## SiO2 on Si3N4, N atom (bonded to 2 Si at 1.72 to 1.77 Å and 1 Sb at 2.18 Å; bonded to the added Sb; 5.1 Å into the amorphous Si3N4 from the other interface) at a Si dangling bond (backed by three N) with Sb in place of the Si (charge 0; 6.6 Å into the amorphous Si3N4 from the interface) in a stack
DFT-HSE06 results
remark: one small model of the interface
intrinsic-atomic-orbital (IAO) charge of N (ground state): -1.10 e

## Si4O5N2 on (001) silicon, N atom (bonded to 3 Si at 1.70 to 1.74 Å; 2.4 Å from the defect's centre; 2.1 Å into the amorphous Si4O5N2 from the interface) at a Si dangling bond (backed by two N and one O) with added Cl (charge 0; 2.3 Å into the amorphous Si4O5N2 from the interface) in a stack
DFT-HSE06 results
remark: one small model of the interface
intrinsic-atomic-orbital (IAO) charge of N (ground state): -1.16 e